DFT results

Co7Ni2 (space group P-31m) was studied in DFT-r2SCAN, where its real part of the relative permittivity at 633 nm equals -12 and its ε″(633 nm) equals 19. Within DFT-r2SCAN, BaZnGe (space group P63/mmc) is found to have a real part of the relative permittivity at 633 nm of 1.2 and an ε″(633 nm) of 16. Within DFT-r2SCAN, DyRuB2 (space group Pnma) is found to have a real part of the relative permittivity at 633 nm of 8.2 and an ε″(633 nm) of 23. Within DFT-r2SCAN, La2Mg3Ni2Ga (space group Cm) is found to have a real part of the relative permittivity at 633 nm of -1.0 and an ε″(633 nm) of 27. Within DFT-r2SCAN, In2Ga9Sn (space group P4/mmm) is found to have a real part of the relative permittivity at 633 nm of -54 and an ε″(633 nm) of 22. BaSrZnGa (space group F-43m) was studied in DFT-r2SCAN, where its real part of the relative permittivity at 633 nm equals -7.2 and its ε″(633 nm) equals 17. Within DFT-r2SCAN, Zr2Zn2Ga (space group P4/mbm) is found to have a real part of the relative permittivity at 633 nm of 3.8 and an ε″(633 nm) of 24. MgNiRh2N (space group P4/mmm) was studied in DFT-r2SCAN, where its real part of the relative permittivity at 633 nm equals -8.6 and its ε″(633 nm) equals 16. Within DFT-r2SCAN, Pd8GaGe2 (space group C2/m) is found to have a real part of the relative permittivity at 633 nm of -3.4 and an ε″(633 nm) of 19. Within DFT-r2SCAN, Sr3Zn11 (space group Immm) is found to have a real part of the relative permittivity at 633 nm of -12 and an ε″(633 nm) of 18. TbCuGe (space group P63mc) was studied in DFT-r2SCAN, where its real part of the relative permittivity at 633 nm equals -7.3 and its ε″(633 nm) equals 22. NbCo4Ni (space group F-43m) was studied in DFT-r2SCAN, where its real part of the relative permittivity at 633 nm equals 5.2 and its ε″(633 nm) equals 27.